Calculated properties

CaCu3Ga2 (P6/mmm, #191)
functional: r²SCAN
ratio of the second-largest to the largest principal plasma energy: 0.73
solar absorptance α_s (flat surface): 31 %
T_vis (daylight, 200 nm thick film): 0.00 %
localized surface plasmon resonance quality factor −ε_1/ε_2 at 555 nm: 0.43
optical reflectance for 555 nm light: 56 %
difference in %R between polarizations (λ = 555 nm): 17 points

SSb4Sc5 (R-3m, #166)
functional: r2SCAN+rVV10
ratio of the second-largest to the largest principal plasma energy: 1
solar absorptance α_s (flat surface): 56 %
T_vis (daylight, 200 nm thick film): 0.00 %
localized surface plasmon resonance quality factor −ε_1/ε_2 at 555 nm: 0.00
optical reflectance for 555 nm light: 44 %
difference in %R between polarizations (λ = 555 nm): 0 points